Calculations on the (11-20) surface of BeCdHgSe3 (P3m1) (6.1 Å film) with LDA yield an ionization energy of 5.90 eV. With PBE+D3(BJ), we obtain for a two-dimensional crystal of HfZrS2Se2 (P2/m, monoclinic) (2L) a m_e* of 0.38 mₑ. With r2SCAN, we obtain for an Y dopant on a La site in AuCu3-type lanthanum tristannide (site fraction 1/8) a substitution energy E_sub of 0.60 eV. With vdW-DF-cx, we obtain for a two-dimensional crystal of In2SbBi (P4mm, tetragonal) (2L) a calculated bandgap of 0.00 eV. Calculations on the (010) surface of TiNbSi4 (Amm2, orthorhombic) (slab thickness = 3.5 Å) with PBEsol yield a surface energy σ of 2.26 J/m^2. With SevenNet-0 (machine-learned potential), we obtain for the (110) surface of TiCoCuAl (P4mm, tetragonal) (slab thickness = 9.9 Å) a surface energy σ of 1.41 J/m^2. Calculations on the (110) surface of Ru2ZnGe (P4/mmm) (4.2 Å film) with r2SCAN yield a near-Fermi-level density of states (DOS, window half-width ≈ 0.2 eV) of 1.464 states/eV per atom. Calculations on the (001) surface of titanium monoboride (TiB) (Pnma, orthorhombic) (slab thickness = 6.9 Å) with PBE yield a mean NN distance of 2.013 angstrom, a film thickness t from the outermost nuclear positions of 5.716 angstrom and a smallest interatomic separation of 1.727 angstrom.